Task: estimate the rev-vdW-DF2 result for W substituting for one Co atom in the top layer of Co/Si-terminated CoSi2(110) (remark: this method missed its lab check on pure metals).
Answer: substitution energy of W for Co relative to solid W and ferromagnetic bulk Co 1.97 eV

Task: estimate the RPBE on rescaled rev-vdW-DF2 geometries result for W in place of one Si atom 4.4 Å below the Si-terminated tetragonal WSi2(112) surface (remark: the same calculation in rev-vdW-DF2 missed its lab check on pure metals).
Answer: W-for-Si substitution energy vs. solid tungsten and silicon 2.26 eV

Task: estimate the r²SCAN+rVV10 on rescaled rev-vdW-DF2 geometries result for Mg-doped W(100) (one substitutional dopant, site 1.5 Å below the surface) (remark: the same calculation in rev-vdW-DF2 missed its lab check on pure metals).
Answer: Mg-for-W substitution energy vs. solid magnesium and tungsten 1.60 eV and segregation energy relative to the equivalent site 4.6 Å below the surface (negative if this site is favored) -0.17 eV

Q: What does rev-vdW-DF2 give for Ag in place of one Si atom 2.5 Å below the Ni/Si-terminated NiSi(111) surface (axes b < a < c) (remark: this method missed its lab check on pure metals)?
A: The Ag-for-Si substitution energy vs. solid silver and silicon is 1.88 eV and the segregation energy relative to the equivalent site 4.9 Å below the surface (negative if this site is favored) is 0.01 eV.

Task: estimate the RPBE on rescaled rev-vdW-DF2 geometries result for Sn-doped Mo(100) (one substitutional dopant, site 1.4 Å below the surface) (remark: the same calculation in rev-vdW-DF2 missed its lab check on pure metals).
Answer: ΔE_sub for host + α-Sn(s) → Sn-substituted host + Mo(s) 0.60 eV and segregation energy relative to the equivalent site 4.6 Å below the surface (negative if this site is favored) -0.55 eV

Task: estimate the r²SCAN+rVV10 on rescaled rev-vdW-DF2 geometries result for Co/Si-terminated CoSi(100) with one Si atom 4.4 Å below the surface replaced by Ti (remark: the same calculation in rev-vdW-DF2 missed its lab check on pure metals; the slab may have a lower magnetic state; the clean slab may be magnetic).
Answer: Ti-for-Si substitution energy vs. solid titanium and silicon 0.26 eV

Task: estimate the BEEF-vdW on rescaled rev-vdW-DF2 geometries result for Ge-doped Ta(110) (one substitutional dopant, site 4.6 Å below the surface) (remark: the same calculation in rev-vdW-DF2 missed its lab check on pure metals).
Answer: Ge-for-Ta substitution energy vs. solid germanium and tantalum -0.25 eV

Task: estimate the BEEF-vdW on rescaled rev-vdW-DF2 geometries result for the CsCl-type RuSi(110) slab with one Sn-for-Ru substitution 4.2 Å below its Ru/Si-terminated surface (remark: the same calculation in rev-vdW-DF2 missed its lab check on pure metals).
Answer: ΔE_sub for host + α-Sn(s) → Sn-substituted host + Ru(s) 4.94 eV